Calculated properties

underdense amorphous InGaZnO4 of density 5.24 g/cm³, Zn atom (bonded to 4 O at 1.92 to 2.22 Å), defect-free, quenched sample 2 | HSE06 on r2SCAN geometries (remark: such values missed their lab check; a learned potential made the glass; the sign means little, as η is near 1) | nuclear quadrupole coupling constant C_Q of ⁶⁷Zn: 28.4 MHz